First-principles data

Calculations on a Ga atom (bonded to 5 O; 3.02 Å from the defect) at interstitial H (charge +1; as a hydroxyl; nearest metals In at 2.6 Å, In at 2.7 Å, Ga at 3.0 Å, Ga at 3.0 Å and Zn at 3.4 Å) in amorphous form of InGaZnO4 with r2SCAN (remark: not checked against measurements; a learned potential made the glass; without the cell's charged background, about 0.2 eV higher per unit of positive charge; with the core hole its sign may differ) yield an initial-state chemical shift of the Ga 1s binding energy from its mean in the defect-free film of 0.29 eV and a Ga 1s BE shift (initial state only, same atom, defective minus pristine) of -0.19 eV.